Calculated properties

Si-I, v_Si-Al_Si complex, charge -2, spin 1/2, about C2h symmetry, nucleus: Si with 4 Si at 2.35 to 2.36 Å, 3.97 Å from the atom with the most spin, mean of 4 alike
functional: PBEsol on HSE06 geometries
local spin population from Voronoi analysis: 0.015 electrons